DFT results

Formula & Symmetry & Theory & Result \\
\hline
Pd3Au2Zn2 & No. 12 & r²SCAN & shear modulus 36.3 GPa; elastic modulus 101 GPa; Poisson's ratio σ 0.39; D_calc 13.1 g cm⁻³; bulk modulus under hydrostatic loading 146 GPa; universal anisotropy index A^U 1.8 \\
Y5W2C7 & No. 65 & r²SCAN & density of states at the Fermi energy including spin-orbit interaction 0.18 per eV per atom; atomisation energy per atom including spin-orbit effects 6.83 eV atom⁻¹ \\
Li2NiGe3O8 & No. 212 & r²SCAN+U shifted to the HSE06 gap & n∞ 1.82; optical dielectric constant 3.32; index of refraction at 589 nm 1.84; νd 54; photon energy hν at the 1 per micron onset of direct absorption 6.05 eV; theoretical absorption onset relative to the band gap 1.19 eV \\
SrCa2Ag2Ge2 & R-3m & r²SCAN & solar absorptance at zero transmittance 57 %; daylight transmittance of a 10 nm film 19 %; hyperbolic window width 0.00 eV; average interband ε₂ between 800 and 2500 nm 5.4 \\
AgFeGe2O6 & No. 15 & r²SCAN+U & elastic modulus c44 46.9 GPa; elastic modulus c55 42.1 GPa; elastic modulus c66 54.9 GPa; elastic modulus c15 17.3 GPa; elastic modulus c25 14.8 GPa; elastic modulus c35 7.1 GPa \\
Mg2Rh2Ge & No. 71 & r²SCAN & shear modulus 43.1 GPa; elastic modulus 114 GPa; Poisson's ratio σ 0.32; D_calc 6.46 g cm⁻³; bulk modulus under hydrostatic loading 97.8 GPa; universal anisotropy index A^U 1.2 \\
CaNiGe & No. 12 & r²SCAN & DOS at EF 0.48 per eV per atom \\
RbAgTiTe3 & No. 11 & r²SCAN+rVV10 & n(Te 5s) per atom summed over filled states 1.8; occupied Te 5s band centre relative to the VBM -11.25 eV; n(Te 5p) per atom summed over filled states 4.7; occupied Te 5p band centre relative to the VBM -2.71 eV \\
Ti6Rh5Pd & No. 71 & r²SCAN & D_calc 8.46 g cm⁻³ \\
antiperovskite La3SnC & - & r²SCAN & density of states at the Fermi energy including spin-orbit interaction 0.48 per eV per atom \\
NbRh2Pt6 & P42/mnm & r²SCAN & n(Nb 4d) per atom summed over filled states 4.0; DOS-weighted average of E − EF over occupied Nb 4d states -3.75 eV; n(Rh 4d) per atom summed over filled states 8.2; DOS-weighted average of E − EF over occupied Rh 4d states -2.75 eV; n(Pt 5d) per atom summed over filled states 8.9; DOS-weighted average of E − EF over occupied Pt 5d states -3.71 eV \\
La5CoZn2 & Pbam & r²SCAN & absolute value of the nuclear quadrupole coupling constant of zinc 11.1 MHz; highest ν_NQR(Zn) 3.33 MHz \\
NpTeCl9 & P-1 & r²SCAN+rVV10 & Te–Cl nearest-neighbor distance 2.31 angstrom; Np–Cl nearest-neighbor distance 2.45 angstrom \\
rock-salt LuSe & Fm-3m & r²SCAN & L* 82; CIELAB a* (+ red, − green) 2; colour coordinate b* 29; metric chroma C*ab 29 \\
C8H14O12Zn & No. 2 & r²SCAN+rVV10 & B/G ratio 2.75; compressional wave velocity 4.52 km/s; transverse elastic wave velocity vt 2.24 km/s; average sound velocity 2.51 km/s; T_Debye 366 K; minimum phonon thermal conductivity 1.2 W/m-K \\
CaPuF6 & No. 225 & r²SCAN & me* (DOS) 19 m_e; effective density of states in the conduction band at 300 K 2.1e+21 per cm³; ΔE to next CB (same spin) 0.00 eV; energy offset to the CBM of the other spin channel 1.61 eV; mdh* 35 m_e; effective valence band density of states (300 K) 5.3e+21 per cm³ \\
UOsB4 & No. 65 & r²SCAN & mean Bader atomic volume of uranium 16.4 Å³; mean Bader atomic volume of osmium 14.6 Å³; mean Bader atomic volume of boron 7.6 Å³ \\
C17H13BF2N2O & No. 2 & r²SCAN+rVV10 & valence-band separation Ev1 − Ev2 0.09 eV \\
Rb3As2 & No. 15 & r²SCAN+rVV10 & Bader partial charge averaged over Rb sites 0.72 e; Bader partial charge averaged over As sites -1.08 e \\
CaMgPt & P-62m & r²SCAN & bare intraband plasma frequency ħω_p 4.19 eV; unscreened plasma energy (minimum over polarisation directions) 3.93 eV; lowest plasmon energy ħω_pl 9.21 eV; plasmonic figure of merit −ε′/ε″ at 633 nm 0.58; solar absorptance at zero transmittance 37 %; daylight transmittance of a 10 nm film 32 % \\
Cs2Bi2PaTe6 & No. 12 & r²SCAN+rVV10 & me* (DOS) 2.2 m_e; effective density of states in the conduction band at 300 K 8.3e+19 per cm³; ΔE to next CB (same spin) 0.05 eV; mdh* 18 m_e; effective valence band density of states (300 K) 2e+21 per cm³; energy separation to the next valence band of the same spin 1.05 eV \\
SrNi2Rh3 & No. 191 & r²SCAN & mean Bader atomic volume of strontium 16.5 Å³; mean Bader atomic volume of nickel 12.6 Å³; mean Bader atomic volume of rhodium 18.2 Å³ \\
Dy3O4Br & No. 63 & r²SCAN & Dy–O nearest-neighbor distance 2.17 angstrom; Dy–Br nearest-neighbor distance 3.20 angstrom \\
La3MgAlS7 & P63 & HSE & theoretical minimum direct band gap 3.63 eV; theoretical SOC-corrected band gap 3.32 eV \\